DFT results

LDA run on GeSb2Se2Te2 (Cm), iodine-on-tellurium substitution (next to 3 Sb), 1 in 12 finished: substitution energy = -0.01 eV
r²SCAN run on MgSnPAs (I212121) finished: calculated widest gap near the Fermi level = 1.366 eV, calculated gap between filled and empty levels = 1.366 eV
optB88-vdW run on Hf3C2Sb (P63/mmc), neutral Hf interstitial, 36-atom cell finished: density of states within about 0.4 eV of the Fermi level = 0.358 states/eV per atom
MACE-MPA-0 (machine-learned potential) run on Hf3Zr3O2 (P1) finished: transverse speed of sound in a polycrystal = 2.418 km/s, elastic Debye temperature = 309.6 K
mTASK run on SrLaPd2As2 (P-3m1), (11-20) face, 6.5 Å film finished: calculated band gap = 0.00 eV
optB88-vdW run on In3GaAl4As8 (Pm), neutral missing aluminum atom (site 1 of 4), 32-atom cell (remark: doubtful: the moment doesn't fit the electron count, so bands are partly filled on this k-mesh) finished: calculated widest gap near the Fermi level = 0.565 eV, calculated gap between filled and empty levels = 0.000 eV
evGW0@r2SCAN run on ordered MgS0.2Te0.8 (Imm2) finished: calculated band gap = 3.54 eV
r²SCAN run on K2SnTeO6 (R3), neutral tellurium self-interstitial, 30-atom cell finished: calculated widest gap near the Fermi level = 2.353 eV, calculated gap between filled and empty levels = 0.727 eV
HSE run on Y3O (P6322), neutral interstitial carbon atom, 24-atom cell, Y-rich (remark: doubtful: it includes the strain energy of another functional's geometry) finished: formation energy = -0.54 eV
r²SCAN run on Ti3B4 (Immm) finished: formation energy = -0.99 eV per atom
r2SCAN+D3(BJ) run on ordered IrIn0.2Ga0.8 (P4/mmm), (110) face, 8.5 Å film finished: work function = 5.00 eV
HSE run on ordered InP0.5As0.5 (Pmc21), (010) face, 7.3 Å film finished: electron affinity = 3.71 eV